Formula, System, Theory, Remark, Result
an O vacancy with added S near the interface of amorphous Al2O3 on amorphous InGaZnO4, 0.2 Å into the amorphous InGaZnO4 from interface 1, HSE06, one site in one model; a metastable level; this method missed its lab check, defect level (+3/+2) above EV of a-InGaZnO4 1.26 eV; defect level (+1/0) above EV of a-InGaZnO4 1.60 eV
oxygen vacancy (V_O) close to the interface between amorphous SiO2 and amorphous InGaZnO4 (model 2), "0.4 Å deep in the a-SiO2 layer measured from interface 1, bonded to 2 In and 1 Si", TASK, one site in one model; includes a wider rearrangement of the stack; the same calculation in HSE06 missed its lab check, defect level (+2/0) above EV of a-InGaZnO4 0.81 eV
H interstitial near the amorphous HfO2/amorphous InGaZnO4 interface, "0.3 Å inside a-HfO2 from interface 1, coordinated by 1 O (q = +1) or by 1 In and 1 Zn (q = -1)", HISS, one site in one model; one charge is only metastable; the same calculation in HSE06 missed its lab check, defect level (+1/0) above EV of a-InGaZnO4 6.82 eV